compound & space group & system & functional & remark & result \\
\hline
Ba2Pd4ZnIn3 & C222 & neutral Ba vacancy (VBa), 30-atom supercell, referenced to the pure elements & optB88-vdW & doubtful: it includes the strain energy of another functional's geometry & formation energy 2.67 eV \\
Cu2GeS2Te & Imm2 & - & PET-OMat-S (machine-learned potential) & - & volume 21.3 Å³/atom \\
PdPtNi2Si4 & Pm & - & LAK & - & density of states within about 0.4 eV of the Fermi level 0.297 states/eV per atom \\
SrCa5Se6 & C2/m & (010) facet, 18.9 Å thick film & PBEsol & - & surface energy 0.89 J/m2 \\
InAl4N2P3 & R3m & (11-20) facet, 7.3 Å thick film & HSE06 & - & mean distance to the nearest neighbour 2.056 Å; distance between the film's outermost nuclei 6.367 Å; shortest distance between two atoms 1.792 Å \\
Ag2B2SSe3 & C2 & (100) facet, 13.5 Å thick film & HLE17 & - & ionization energy 6.93 eV \\
K3MoSe4 & I-43m & - & TM & - & density of states within about 0.4 eV of the Fermi level 0.337 states/eV per atom; spin polarisation near the Fermi level 77.15 %; largest spin moment on one atom 0.777 μB \\
Sr2Pt6BP & R-3m & neutral P self-interstitial (P_{i}), supercell of 30 atoms & HSE06 & - & density of states within about 0.4 eV of the Fermi level 0.285 states/eV per atom \\
Pd6Cu5Ge & - & film with its surfaces parallel to the (010) planes, thickness ≈ 13 Å, indices referred to the ordered cell & PBEsol & - & work function 4.91 eV \\
CsLiHgTe2 & I-4m2 & Sb substituting for Hg, 1 in 5 & DD-RSH-CAM & - & theoretical widest gap near the Fermi level 0.757 eV; theoretical gap between filled and empty levels 0.571 eV; net spin moment of the cell 1 μB; largest spin moment on one atom 0.311 μB \\
Co2AgSn4 & R-3m & (10-11) facet, 3.6 Å thick film & HSE06 & doubtful: it includes the strain energy of another functional's geometry & surface energy 0.91 J/m2 \\
B4CO4 & I-4 & (110) surface, 16.1 Å film & r2SCAN+D4 & - & electron affinity 2.43 eV \\
ZrSnS4 & Pmc2_1 & free-standing 2D crystal, 2L & r2SCAN+D3(BJ) & - & ionization energy 6.92 eV \\
MgPtAs & F-43m & (110) facet, 6.4 Å thick film & LDA & - & work function 4.28 eV \\
La4PSb2As & Cmmm & - & LDA & - & density of states within about 0.4 eV of the Fermi level 0.183 states/eV per atom \\
Ga2GeSe & I-42d & - & HSE06 & - & lattice constant a 5.749 Å; lattice constant c 11.63 Å; density 5.030 g/cm³; mean distance to the nearest neighbour 2.466 Å; shortest distance between two atoms 2.432 Å \\